DFT results

compound & space group & theory & result \\
\hline
BaFeO4 & Pnma & r²SCAN+U & stiffness coefficient c$_{11}$ 94.3 GPa; stiffness coefficient c$_{12}$ 50.1 GPa; stiffness coefficient c$_{13}$ 37.3 GPa; stiffness coefficient c$_{22}$ 78.1 GPa; stiffness coefficient c$_{23}$ 29.8 GPa; stiffness coefficient c$_{33}$ 100 GPa \\
Sc3Zr & P21/m & r²SCAN & stiffness coefficient c$_{46}$ 0.4 GPa \\
NbRhAl & P6$_{3}$/mmc & r²SCAN & stiffness coefficient c$_{11}$ 310 GPa; stiffness coefficient c$_{12}$ 164 GPa; stiffness coefficient c$_{13}$ 115 GPa; stiffness coefficient c$_{33}$ 357 GPa; stiffness coefficient c$_{44}$ 36.8 GPa \\
CuHfTiS$_{4}$ & Imma & r²SCAN & stiffness coefficient c$_{44}$ 36.8 GPa; stiffness coefficient c$_{55}$ 46.0 GPa; stiffness coefficient c$_{66}$ 33.2 GPa \\
SrV2O5 & Pmmn & r²SCAN+U & stiffness coefficient c$_{11}$ 186 GPa; stiffness coefficient c$_{12}$ 98.8 GPa; stiffness coefficient c$_{13}$ 48.2 GPa; stiffness coefficient c$_{22}$ 157 GPa; stiffness coefficient c$_{23}$ 40.0 GPa; stiffness coefficient c$_{33}$ 57.9 GPa \\
FrSbO3 & R-3 & r²SCAN+rVV10 & stiffness coefficient c$_{11}$ 123 GPa; stiffness coefficient c$_{12}$ 56.2 GPa; stiffness coefficient c$_{13}$ 15.5 GPa; stiffness coefficient c$_{33}$ 12.6 GPa; stiffness coefficient c$_{44}$ 15.2 GPa; stiffness coefficient c$_{14}$ 3.6 GPa \\
Mg6MnVO8 & P4/mmm & r²SCAN+U & stiffness coefficient c$_{11}$ 313 GPa; stiffness coefficient c$_{12}$ 95.2 GPa; stiffness coefficient c$_{13}$ 96.1 GPa; stiffness coefficient c$_{33}$ 311 GPa; stiffness coefficient c$_{44}$ 125 GPa; stiffness coefficient c$_{66}$ 129 GPa \\
Sc2NiAs & Amm2 & r²SCAN & stiffness coefficient c$_{44}$ 59.2 GPa; stiffness coefficient c$_{55}$ 77.4 GPa; stiffness coefficient c$_{66}$ 85.3 GPa \\
NH4HCO3 & Pccn & r²SCAN+rVV10 & stiffness coefficient c$_{11}$ 23.6 GPa; stiffness coefficient c$_{12}$ 17.5 GPa; stiffness coefficient c$_{13}$ 15.1 GPa; stiffness coefficient c$_{22}$ 46.4 GPa; stiffness coefficient c$_{23}$ 23.2 GPa; stiffness coefficient c$_{33}$ 68.1 GPa \\
C$_{23}$H$_{18}$Ag$_{2}$N$_{12}$ & P1 & r²SCAN+rVV10 & stiffness coefficient c$_{24}$ -3.1 GPa; stiffness coefficient c$_{25}$ 2.5 GPa; stiffness coefficient c$_{26}$ -2.8 GPa; stiffness coefficient c$_{34}$ 0.9 GPa; stiffness coefficient c$_{35}$ -2.0 GPa; stiffness coefficient c$_{36}$ -0.2 GPa \\
InGeTe$_{2}$ & R-3m & r²SCAN+rVV10 & stiffness coefficient c$_{11}$ 83.8 GPa; stiffness coefficient c$_{12}$ 33.4 GPa; stiffness coefficient c$_{13}$ 41.1 GPa; stiffness coefficient c$_{33}$ 74.8 GPa; stiffness coefficient c$_{44}$ 32.5 GPa; stiffness coefficient c$_{14}$ 12.1 GPa \\
La$_{2}$ScZn & Imm2 & r²SCAN & stiffness coefficient c$_{11}$ 70.3 GPa; stiffness coefficient c$_{12}$ 26.5 GPa; stiffness coefficient c$_{13}$ 25.0 GPa; stiffness coefficient c$_{22}$ 77.3 GPa; stiffness coefficient c$_{23}$ 20.3 GPa; stiffness coefficient c$_{33}$ 65.2 GPa \\